formula; space group; system; method; remark; result
tetragonal MoSi2; I4/mmm; unsupported (110) film with a thickness of 1.36 nm, made, conduction along [1-10] at 300 K, 6 atomic planes thick; PBEsol on rescaled r2SCAN geometries; not checked against measurements; "width-normalized ballistic conductance 6.44 G₀/nm; ballistic conductance normalised to cross-sectional area 0.368 ×10¹⁵ S/m²; per-area ballistic conductance ratio (G/A)/(G/A)_bulk 3.03; bulk-normalized conductivity (CRTA, same τ as bulk) 1.95"
MoP; P-6m2; free-standing 2.39 nm thick (0001) film, 15 atomic layers, both faces Mo-terminated, 300 K, current along [1-100]; RPBE on rescaled r2SCAN geometries; not checked against measurements; "ballistic conductance per unit width at E − EF = -0.2 eV 18.8 G₀/nm; ballistic conductance per unit width at E − EF = -0.1 eV 19.2 G₀/nm; ballistic conductance per unit width at E − EF = +0.1 eV 17.6 G₀/nm; ballistic conductance per unit width at E − EF = +0.2 eV 16.8 G₀/nm"
cubic CoSi; P213; unsupported (100) film with a thickness of 1.75 nm, made, thickness: 32 atomic layers, termination on both faces: Co/Si cut 0.87 Å above the next Co/Si layer, temperature: 300 K, current direction: less conductive in-plane <100>; RPBE on rescaled r2SCAN geometries; "not checked against measurements; functionals differ widely on its moments"; "ballistic conductance per unit width at E − EF = -0.2 eV 5.22 G₀/nm; ballistic conductance per unit width at E − EF = -0.1 eV 4.55 G₀/nm; ballistic conductance per unit width at E − EF = +0.1 eV 4.42 G₀/nm; ballistic conductance per unit width at E − EF = +0.2 eV 4.29 G₀/nm"
cubic Cu; Fm-3m; unsupported (111) film with a thickness of 3.92 nm, made, conduction along [1-21] at 300 K, 19 atomic planes thick; DFT (r2SCAN); not checked against measurements; "width-normalized ballistic conductance 54.8 G₀/nm; ballistic conductance normalised to cross-sectional area 1.08 ×10¹⁵ S/m²; per-area ballistic conductance ratio (G/A)/(G/A)_bulk 0.959; bulk-normalized conductivity (CRTA, same τ as bulk) 0.931"
tetragonal TiAl; P4/mmm; unsupported (110) film with a thickness of 0.7 nm, made, indices of the four-atom cell, 5 atomic layers, both faces Al-terminated, 300 K, current along [001]; DFT (r2SCAN); "not checked against measurements; magnetic here, unlike the bulk, perhaps spuriously; functionals differ widely on its moments"; "width-normalized ballistic conductance 4.43 G₀/nm; ballistic conductance normalised to cross-sectional area 0.488 ×10¹⁵ S/m²; per-area ballistic conductance ratio (G/A)/(G/A)_bulk 0.686; bulk-normalized conductivity (CRTA, same τ as bulk) 0.572; majority-spin fraction of the ballistic conductance 45 %"
cubic NiAl; Pm-3m; unsupported (111) film with a thickness of 1.07 nm, made, 13-atomic-layer slab, Al termination on both surfaces, ordered F overlayer adsorbed on the upper one at a coverage of 7.1 atoms/nm², 300 K, current ∥ [1-21]; DFT (r2SCAN); not checked against measurements; "ballistic conductance per unit width at E − EF = -0.2 eV 10.8 G₀/nm; ballistic conductance per unit width at E − EF = -0.1 eV 8.93 G₀/nm; ballistic conductance per unit width at E − EF = +0.1 eV 10.2 G₀/nm; ballistic conductance per unit width at E − EF = +0.2 eV 9.53 G₀/nm"
hexagonal Os; P63/mmc; unsupported (0001) film with a thickness of 1.73 nm, made, conduction along [11-20] at 300 K, 8 atomic planes thick; PBEsol on rescaled r2SCAN geometries; not checked against measurements; "ballistic conductance per unit width at E − EF = -0.2 eV 27.8 G₀/nm; ballistic conductance per unit width at E − EF = -0.1 eV 29.2 G₀/nm; ballistic conductance per unit width at E − EF = +0.1 eV 30.4 G₀/nm; ballistic conductance per unit width at E − EF = +0.2 eV 30.8 G₀/nm"
cubic Ta; Im-3m; unsupported (100) film with a thickness of 1.82 nm, made, conduction along [011] at 300 K, 11 atomic planes thick; PBEsol + non-self-consistent spin-orbit coupling on rescaled r2SCAN geometries; not checked against measurements; "width-normalized ballistic conductance 26.9 G₀/nm; ballistic conductance normalised to cross-sectional area 1.16 ×10¹⁵ S/m²; per-area ballistic conductance ratio (G/A)/(G/A)_bulk 0.641; bulk-normalized conductivity (CRTA, same τ as bulk) 0.514"